DFT results

Within r2SCAN molecular dynamics, one impact of a neutral 4 eV Xe atom on bare Pt(111) (incident at 45° from the normal, on a line that passes 1.08 Å from Pt at the top and 1.87 Å from Pt at the top, slab at 0 K, depths below the host's highest atom, negative above it) (remark: one trajectory, not a mean) is found to have a kinetic energy of the slab (at 1.3 fs) of 0.00 eV, a kinetic energy of the slab (at 27.2 fs) of 0.00 eV, a kinetic energy of the slab (at 53.6 fs) of 0.00 eV, a kinetic energy of the slab (at 80.1 fs) of 0.00 eV, a kinetic energy of the slab (at 107.4 fs) of 0.02 eV and a kinetic energy of the slab (at 137.1 fs) of 0.20 eV.

One impact of a neutral 50 eV Ar atom on fluorinated monoclinic HfO$_2$($\bar{1}$11) at a coverage of 18.3 F nm⁻² (incident along the normal, on a line that passes 1.14 Å from F 1.0 Å above the top and 1.30 Å from Hf 0.5 Å below the top, slab at 0 K, depths below the host's highest atom, negative above it) was studied in r2SCAN molecular dynamics (remark: one trajectory, not a mean), where its kinetic energy of the slab (at 27.4 fs) equals 8.73 eV, its kinetic energy of the slab (at 28.3 fs) equals 9.35 eV, its kinetic energy of the slab (at 45.5 fs) equals 19.54 eV, its kinetic energy of the slab (at 114.2 fs) equals 18.11 eV, its kinetic energy of the slab (at 239.1 fs) equals 13.91 eV and its kinetic energy of the slab (at 323.1 fs) equals 14.53 eV.